formula & case & functional & remark & result \\
\hline
dissociation of adsorbed SiHCl$_{3}$ into adsorbed SiHCl$_{2}$ and adsorbed Cl on the Si-terminated (111) surface of CoSi$_{2}$ precovered with 9.0 Cl per nm² & in-plane cell area 1.12 nm² & rev-vdW-DF2 & the barrier may be too high, as the path starts above the reactants' lowest state; the saddle has no imaginary mode on a rigid slab; may include a further rebuilding of the surface; the saddle is mainly another motion than the bond's breaking & Si-Cl separation at the saddle point for the dissociating bond 2.89 angstrom; net Bader charge of the adsorbate at the transition state -0.51 e; ΔZPE‡ (forward) -0.04 eV \\
reaction SiCl4* → SiCl3* + Cl* on Si-terminated PtSi(011) (axes b < a < c) precovered with 3.8 CH2CHCH2 per nm² & in-plane cell area 1.58 nm² & rev-vdW-DF2 & the barrier may be too high, as the path starts above the reactants' lowest state; the barrier may be too low, as DFT didn't follow the whole path & Si-Cl separation at the saddle point for the dissociating bond 2.79 angstrom; ν‡ (magnitude of the imaginary frequency, fixed slab) 25 cm-1; net Bader charge of the adsorbate at the transition state -0.82 e; ΔZPE‡ (forward) -0.05 eV \\
SiCl$_{4}$* dissociation into SiCl$_{3}$* and Cl* on Si-terminated TaSi$_{2}$(10$\bar{1}$2) with 6.5 preadsorbed I atoms per nm² & in-plane cell area 1.53 nm² & rev-vdW-DF2 & the barrier may be too high, as the path starts above the reactants' lowest state; the surface itself rearranges; the layer rearranges into a higher form than its reference, and a lower one may exist; the search may have missed a lower arrangement of the layer; DFT didn't follow the whole path & Si-Cl separation at the saddle point for the dissociating bond 2.13 angstrom; ν‡ (magnitude of the imaginary frequency, fixed slab) 108 cm-1; net Bader charge of the adsorbate at the transition state -0.29 e; ΔZPE‡ (forward) -0.02 eV \\
cyclo[C(CH$_{3}$)(SiCl$_{2}$)CHCHCHCH]* → cyclo[C(CH$_{3}$)(SiCl)CHCHCHCH]* + Cl* step on ZrSi$_{2}$(021) (Si termination, axes c < a < b) & - & rev-vdW-DF2 & - & Si-Cl separation at the saddle point for the dissociating bond 2.70 angstrom; ν‡ (magnitude of the imaginary frequency, fixed slab) 77 cm-1; net Bader charge of the adsorbate at the transition state -1.75 e; ΔZPE‡ (forward) -0.02 eV \\
SiH$_{3}$Cl* → SiH$_{3}$* + Cl* on Si-precovered Co/Si-terminated CoSi(100) (13.7 Si/nm²) & in-plane cell area 1.17 nm² & rev-vdW-DF2 & - & Si-Cl separation at the saddle point for the dissociating bond 2.34 angstrom; ν‡ (magnitude of the imaginary frequency, fixed slab) 136 cm-1; net Bader charge of the adsorbate at the transition state -0.21 e; ΔZPE‡ (forward) -0.02 eV \\